First-principles data

a bilayer of α-In2Se3-type Ga2S3 (fourfold side up) on α-In2Se3-type Ga2S3 (fourfold side down) sliding from AbBcA BcAaB to AbBcA CaBbC stacking (stacking sequence read from the bottom up, capital letters denote anions) was studied in optB86b-vdW (remark: not checked against measurements), where its peak interlayer shear stress (out of AbBcA BcAaB stacking) equals 391 MPa.